Compound & Space group & Functional & Result & measured \\
\hline
BaMnSnS$_4$ & Fdd2 & r²SCAN+rVV10 & calculated band gap 2.20 eV & band gap 1.9 eV (orthorhombic) \\
Fe3Co4Ga & Im-3m & DFT-r2SCAN & net magnetic moment 1.86 μB/atom & - \\